Simulation summary

DFT (r2SCAN) predicts that titanium niobium sulfide (TiNb2S4) (C2/m) has a magnitude of the Nb quadrupole coupling constant of 26.9 MHz and a highest ν_NQR(Nb) of 4.46 MHz.

DFT (r2SCAN) predicts that HfTiZnAl (P4mm) has a magnitude of the Ti quadrupole coupling constant of 8.76 MHz, a highest ν_NQR(Ti) of 1.88 MHz, a Zn-site V_zz of -4.59 ×10²¹ V/m², an asymmetry parameter η of the Zn EFG tensor of 0.00, a magnitude of the Zn quadrupole coupling constant of 13.5 MHz and a highest ν_NQR(Zn) of 4.06 MHz.

DFT (r2SCAN) gives intermetallic LaYNi2Ga2 (P-3m1) a magnitude of the Ga quadrupole coupling constant of 53.5 MHz and a highest ν_NQR(Ga) of 26.7 MHz.

DFT (r2SCAN) gives intermetallic Cr2CoIr8 (C2/m) a magnitude of the Co quadrupole coupling constant of 42.1 MHz and a highest ν_NQR(Co) of 8.87 MHz.

r2SCAN+rVV10 gives As1 Ba1 Ca1 I1 (R3m) a magnitude of the Ca quadrupole coupling constant of 2.00 MHz, a highest ν_NQR(Ca) of 0.428 MHz, an As-site V_zz of 2.63 ×10²¹ V/m², an asymmetry parameter η of the As EFG tensor of 0.00, a magnitude of the As quadrupole coupling constant of 19.8 MHz and a highest ν_NQR(As) of 9.90 MHz.

DFT (r2SCAN) predicts that intermetallic TiNbAl (P63/mmc) has a magnitude of the Nb quadrupole coupling constant of 25.9 MHz, a highest ν_NQR(Nb) of 4.32 MHz, an Al-site V_zz of 0.79 ×10²¹ V/m², an asymmetry parameter η of the Al EFG tensor of 0.00, a magnitude of the Al quadrupole coupling constant of 2.80 MHz and a highest ν_NQR(Al) of 0.839 MHz.

r2SCAN+rVV10 predicts that rubidium lithium thorium telluride (Rb2Li2ThTe4) (C2/m) has a magnitude of the Li quadrupole coupling constant of 0.028 MHz, a highest ν_NQR(Li) of 0.015 MHz, a Th-site V_zz of 8.96 ×10²¹ V/m², an asymmetry parameter η of the Th EFG tensor of 0.71, a magnitude of the Th quadrupole coupling constant of 674 MHz and a highest ν_NQR(Th) of 187 MHz.

DFT (r2SCAN) predicts that Cu1 Nd1 O1 Se1 (P4/nmm) has a magnitude of the O quadrupole coupling constant of 0.543 MHz, a highest ν_NQR(O) of 0.163 MHz, a Se-site V_zz of -0.35 ×10²¹ V/m² and an asymmetry parameter η of the Se EFG tensor of 0.00.

DFT (r2SCAN) gives intermetallic Mg3Zn2Ga (P4/mmm) a magnitude of the Ga quadrupole coupling constant of 6.17 MHz and a highest ν_NQR(Ga) of 3.09 MHz.

r2SCAN+rVV10 gives Ag1 Cl1 Hg1 Se1 (Pbam) a magnitude of the Cl quadrupole coupling constant of 9.92 MHz and a highest ν_NQR(Cl) of 4.99 MHz.

DFT (r2SCAN) gives sodium strontium tantalum sulfide (Na3Sr2TaS6) (C2/m) a magnitude of the Ta quadrupole coupling constant of 528 MHz and a highest ν_NQR(Ta) of 111 MHz.

DFT (r2SCAN) gives ordered ZrTa0.5Nb0.5Ge (Immm) a magnitude of the Ta quadrupole coupling constant of 438 MHz, a highest ν_NQR(Ta) of 86.1 MHz, a Nb-site V_zz of 1.83 ×10²¹ V/m², an asymmetry parameter η of the Nb EFG tensor of 0.92, a magnitude of the Nb quadrupole coupling constant of 14.2 MHz and a highest ν_NQR(Nb) of 2.19 MHz.

DFT (r2SCAN) predicts that BaPdCuSb2 (P4/nmm) has a magnitude of the Pd quadrupole coupling constant of 58.8 MHz, a highest ν_NQR(Pd) of 17.6 MHz, a Cu-site V_zz of -0.19 ×10²¹ V/m², an asymmetry parameter η of the Cu EFG tensor of 0.00, a magnitude of the Cu quadrupole coupling constant of 1.01 MHz and a highest ν_NQR(Cu) of 0.504 MHz.

DFT (r2SCAN) predicts that lanthanum cobalt arsenide (LaCo2As2) (I4/mmm) has a magnitude of the Co quadrupole coupling constant of 31.8 MHz, a highest ν_NQR(Co) of 6.82 MHz, an As-site V_zz of 11.8 ×10²¹ V/m², an asymmetry parameter η of the As EFG tensor of 0.00, a magnitude of the As quadrupole coupling constant of 88.4 MHz and a highest ν_NQR(As) of 44.2 MHz.

r2SCAN+rVV10 predicts that C28H32Br2CuN8O2 (P-1) has a magnitude of the O quadrupole coupling constant of 8.51 MHz, a highest ν_NQR(O) of 2.31 MHz, a Br-site V_zz of -4.25 ×10²¹ V/m², an asymmetry parameter η of the Br EFG tensor of 0.34, a magnitude of the Br quadrupole coupling constant of 31.7 MHz and a highest ν_NQR(Br) of 16.2 MHz.

DFT (r2SCAN) gives Sr3AlO4F (I4/mcm) a magnitude of the O quadrupole coupling constant of 1.27 MHz, a highest ν_NQR(O) of 0.377 MHz, a F-site V_zz of 0.92 ×10²¹ V/m² and an asymmetry parameter η of the F EFG tensor of 0.00.

r2SCAN+U predicts that Li2CrO2F (P-3m1) has a magnitude of the Cr quadrupole coupling constant of 1.00 MHz, a highest ν_NQR(Cr) of 0.502 MHz, an O-site V_zz of -1.18 ×10²¹ V/m², an asymmetry parameter η of the O EFG tensor of 0.15, a magnitude of the O quadrupole coupling constant of 0.733 MHz and a highest ν_NQR(O) of 0.219 MHz.

r2SCAN+rVV10 gives cesium magnesium sulfide (Cs2Mg3S4) (Ibam) a magnitude of the S quadrupole coupling constant of 1.97 MHz and a highest ν_NQR(S) of 1.11 MHz.

DFT (r2SCAN) gives CaInGa (P63mc) a magnitude of the In quadrupole coupling constant of 114 MHz, a highest ν_NQR(In) of 19.0 MHz, a Ga-site V_zz of 3.03 ×10²¹ V/m², an asymmetry parameter η of the Ga EFG tensor of 0.00, a magnitude of the Ga quadrupole coupling constant of 12.5 MHz and a highest ν_NQR(Ga) of 6.26 MHz.

DFT (r2SCAN) predicts that Am1 O1 Sb1 Zn1 (P4/nmm) has a magnitude of the Sb quadrupole coupling constant of 52.0 MHz, a highest ν_NQR(Sb) of 15.6 MHz, an O-site V_zz of -1.05 ×10²¹ V/m², an asymmetry parameter η of the O EFG tensor of 0.00, a magnitude of the O quadrupole coupling constant of 0.649 MHz and a highest ν_NQR(O) of 0.195 MHz.

DFT (r2SCAN) gives europium zinc phosphide (EuZn2P2) (P-3m1) a magnitude of the Zn quadrupole coupling constant of 3.01 MHz, a highest ν_NQR(Zn) of 0.903 MHz, a P-site V_zz of -1.18 ×10²¹ V/m² and an asymmetry parameter η of the P EFG tensor of 0.00.

r2SCAN+rVV10 gives Br2 I6 Mg1 Sr3 (C2/m) a magnitude of the Br quadrupole coupling constant of 61.3 MHz and a highest ν_NQR(Br) of 33.5 MHz.

r2SCAN+rVV10 gives rubidium gold chloride (RbAuCl2) (R-3m) a magnitude of the Cl quadrupole coupling constant of 33.7 MHz and a highest ν_NQR(Cl) of 16.8 MHz.

r2SCAN+rVV10 gives Ag3RuBr6Cl2 (C2/m) a magnitude of the Cl quadrupole coupling constant of 27.2 MHz and a highest ν_NQR(Cl) of 14.4 MHz.